DFT results

yttrium and phosphorus co-doped tetragonal-phase Hf0.5Zr0.5O2 (P42/nmc), at 6.25% and 6.25% of cation sites, respectively, stress-free, Hf14Zr14Y2P2O64 SQS supercell, one configuration; r2SCAN+rVV10 (remark: the tetragonal cell is distorted, and is tetragonal only on average); effective number of nearest neighbors of Y 7.4; mean Y bond length 2.305 angstrom; effective number of nearest neighbors of Hf 6.3; mean Hf bond length 2.119 angstrom; effective number of nearest neighbors of Zr 6.4; mean Zr bond length 2.137 angstrom